Computed values

Crystal; Space group; Method; Bulk modulus B [GPa]
Ba2TiSnO6; P4/mmm, tetragonal; r2SCAN meta-GGA; 169
Fe6Al3InSi6; P1, triclinic; SevenNet-0 (machine-learned potential); 152